DFT results

## SrAsF7(001) surface (P-1), F termination above F, from the bulk band edges
HSE06 results
ionization energy: 10.73 eV